- ReSeTe(110) slab in F$\bar{4}$3m, #216, 9.0 Å film: GGA-PBEsol work function 4.9 eV
- SrZrPI in R3m, #160: OFR2 (remark: doubtful: the average over energy may be far from the value at the Fermi level itself, and can even change the other way) mean density of states in a window of roughly ±0.4 eV centred on E$_F$ 0.616 states/eV per atom
- CsAgCl$_3$ in I4/mmm, #139, Ba replacing Cs, 1 in 6: HSE (remark: doubtful: a missing or small moment may come from starting with too little spin, or none) substitution energy -3.0 eV
- K4Ta3BiO12 in Im-3m, Ti substituting for Ta, 1 in 6: PBE0 (remark: doubtful) M$_{tot}$ per cell 0.500 μ_B, max. atomic spin moment m$_s$ 0.078 μ_B
- PdAgCu$_4$Sn$_2$ in Pm, #6, neutral Sn vacancy (site 2 of 2), 32-atom cell, from the pure elements: HSE (remark: doubtful: it includes the strain energy of another functional's geometry) formation energy E$_f$ 1.8 eV
- Hf$_2$ZrTiSe$_8$ in P2, #3, 2D slab, 2 layers: SOGGA conduction band minimum below the vacuum level 5.2 eV
- Ga5Al3Sb8 in Cm, Ge substituting for Al (site 2 of 3), 1 in 6: MACE-MPA-0+D3(BJ) (machine-learned potential) substitution energy 0.7 eV
- BaMnF4 in Cmc21, (010) surface, 22.6 Å film: r²SCAN+rVV10 (remark: not the ground state) E$_{vac}$ − E$_{VBM}$ 4.2 eV
- Ge3Si5 in I-42m, P substituting for Ge (site 1 of 2), 1 in 12: PET-MAD-S 1.6 (machine-learned potential) substitution energy 0.1 eV
- Ag$_2$HgGeSTe$_3$ in Cm, #8, As replacing S, 1 in 4: HSE computed maximum bandgap in the neighbourhood of the Fermi energy 0.232 eV, computed occupied-unoccupied gap 0.000 eV
- Y$_2$LuScO$_6$(010) slab in P2$_1$/c, #14, 10.9 Å film: r²SCAN+D3(BJ)-ATM computed bandgap 3.8 eV
- Y$_4$ScAu$_5$(110) slab in P4/mmm, #123, 4.9 Å film: r²SCAN mean density of states in a window of roughly ±0.2 eV centred on E$_F$ 0.944 states/eV per atom
- Pb$_3$O$_4$ in Pbam, #55, As replacing Pb (site 1 of 2), 1 in 12: r²SCAN b 9.801 Å, cell length c 3.419 Å, mean dopant-site bond length (CN = 6) 1.881 Å, volume change per atom -2.988 %
- Sn2GeTe3Se in Cm: r²SCAN longitudinal acoustic velocity (polycrystalline average) 3.055 km/s, aggregate shear-wave velocity V$_S$ 1.596 km/s, θ$_D$ from the mean sound velocity 170.1 K
- La$_4$PdAg$_3$(110) slab in P4/mmm, #123, 13.2 Å film: GGA-PBEsol (remark: doubtful) mean density of states in a window of roughly ±0.2 eV centred on E$_F$ 1.001 states/eV per atom
- Ga$_4$AlN$_3$P$_2$ in C2, #5, Zn replacing Ga (4-fold site), 1 in 12: r²SCAN unit cell dimension a 10.73 Å, b 4.889 Å, cell length c 7.610 Å, mean dopant-site bond length (CN = 2) 2.016 Å, volume change per atom -0.080 %